Calculated properties

| Formula | Theory | Remark | Thermochemical threshold energy at 0 K [eV] |
|---|---|---|---|
| electron-impact fragmentation of InH(NH2) gas into the cation In(NH2)⁺ and the atomic anion H⁻ | r2SCAN-D4//ωB97X-D3(BJ) | not checked against measurements | 8.36 |